Calculated properties

Formula & Space group & Functional & Theoretical density [g/cm^3] & Energy relative to competing phases [meV atom⁻¹] & E_coh per atom [eV/atom] \\
\hline
Ti2MoC2O2 & P63/mmc & DFT-r2SCAN & 5.34 & 86 & 6.83 \\